DFT results

r²SCAN run on La3Au2Ag3 (P-62m, No. 189) finished: volume = 26 Å³/atom